{"formula": "monoclinic lithium metatitanate(001)", "case": "half a plane of Li termination above 3 O", "xc": "r²SCAN", "tensile surface stress τ averaged over in-plane directions [N/m]": -1.5}
{"formula": "L21 HfPd2Sn(111)", "case": "half a plane of Sn termination above Pd", "xc": "r²SCAN", "tensile surface stress τ averaged over in-plane directions [N/m]": 2.1}